cubic Al$_3$GaN$_4$ (#215), nitrogen antisite on the aluminum site ($\mathrm{N_{Al}}$), under the most favorable growth conditions for the defect by r2SCAN with HSE06 band edges => formation energy (E$_F$ = E$_g$/2) 9.19 eV